| formula | space group | method | density [g/cm³] | energy above competing phases [meV/atom] |
|---|---|---|---|---|
| SrTmCuFeO5 | P4mm | r2SCAN+U | 6.88 | 16 |
| monoclinic strontium bismuth niobium oxide SrBiNbO₅ | P2₁/c, no. 14 | DFT-r2SCAN | 6.85 | 9 |